DFT results

We ran r2SCAN+rVV10 on CsC3N3Se3 [C2/c] and found that its shortest C–N distance is 1.16 Å, its shortest C–Se distance is 1.81 Å and its shortest Cs–N distance is 3.15 Å.

When Sr4AlNbO8 [P21/c] is calculated with r2SCAN meta-GGA, the abs(CQ) for Nb is 18.8 MHz and the Nb NQR frequency ν_NQR (highest line) is 3.09 MHz.

We ran r2SCAN meta-GGA on Co6RhPt [#187] and found that its logarithmic derivative of the magnetic moment with respect to volume is 0.50 and its bulk modulus is 229 GPa.

We ran r2SCAN+rVV10 on Ca2Ni [#62] and found that its K0 is 26 GPa.